First-principles data

r2SCAN+rVV10 predicts that Rb2HgSnS4 (I-42m) has a cell volume per atom of 27.1 Å^3/atom.
r²SCAN predicts that SrMg2Sb2 (P-3m1) has a bulk modulus B0 of 41 GPa.
derived from the RPA on the volume (on r2SCAN's orbitals) predicts that Th2Tc2C3 (C2/m) has a RPA-calculated Th mass loading per unit volume of 7.08 g/cm³.
G0W0@r2SCAN gives tetragonal GaTiN2 (P4/mmm, No. 123) (start: r²SCAN) a Z(EF) from r2SCAN-based G0W0 of 0.62, a band narrowing at EF from r2SCAN to G0W0 of 5 % and a width of the occupied bands in r²SCAN-based single-shot GW of 11.33 eV.
r²SCAN predicts that the (100) surface of Ca3N2 (C2/m) has a surface energy γ of 0.77 J m⁻².
GGA-PBEsol gives the (100) surface of tetragonal Ti2ZnIn (P4/mmm, No. 123) a surface energy γ of 1.68 J m⁻².
r²SCAN predicts that Sc2SbO (Pmmn) has a modulus of rigidity (G) of 33 GPa and a Young's modulus of elasticity of 90 GPa.
r²SCAN predicts that rhombohedral Ti3NbC4 (R-3m, No. 166) has a net spin moment of 0.00 μ_B/atom.